Simulation summary

We ran r2SCAN on tetragonal Mn2ZnAl [P4/mmm] and found that its Mn-3d N(E_F) per eV per Mn atom is 0.72, its Zn-3d N(E_F) per eV per Zn atom is 0.015 and its Al-3p N(E_F) per eV per Al atom is 0.25.

When orthorhombic NbVW2S8 [Pmm2] is calculated with HSE06, the calculated E_g is 0.00 eV.

When monoclinic SrMoON2 [P21/c] is calculated with r2SCAN, the average volume per atom is 13.2 A^3/atom.

When monoclinic BaFe(PO4)F2 [P21/c] is calculated with r2SCAN+U, the average Bader charge of Ba is 1.72 e, the average Bader charge of Fe is 2.09 e, the average Bader charge of P is 3.87 e, the average Bader charge of O is -1.53 e and the average Bader charge of F is -0.78 e.

When rhombohedral SrUSn2S6 [R3] is calculated with r2SCAN + spin-orbit coupling, the valence-band spin splitting Δ_v is 9 meV, the spin-splitting parameter α of the valence band is 0.06 eV Å and the conduction-band spin splitting is 77 meV.

When tetragonal TiTa4Nb4 [I4/mmm] is calculated with r2SCAN, the N(E_F) including spin-orbit coupling is 1.34 per eV per atom and the SOC-corrected cohesive energy is 6.66 eV/atom.

We ran r2SCAN on the Mössbauer signal from 119Sn nuclei in monoclinic NiPt2Sn4 [C2/m] and found that its mean isomer shift δ with respect to CaSnO3 or SnO2 is 2.01 mm/s.

When trigonal LaBi2O6 [P-31m] is calculated with r2SCAN, the La-5d N(E_F) per eV per La atom is 0.23, the La-4f N(E_F) per eV per La atom is 0.071, the Bi-6s N(E_F) per eV per Bi atom is 0.52, the Bi-6p N(E_F) per eV per Bi atom is 0.005 and the O-2p N(E_F) per eV per O atom is 0.35.